Simulation summary

trigonal GaAlBP$_{3}$ [P3m1], neutral antisite B on the P sublattice (B$_\text{P}$) (site 2 of 6), 48-atom cell, from the pure elements; DFT-LDA (remark: doubtful: it includes the strain energy of another functional's geometry); formation energy 3.03 eV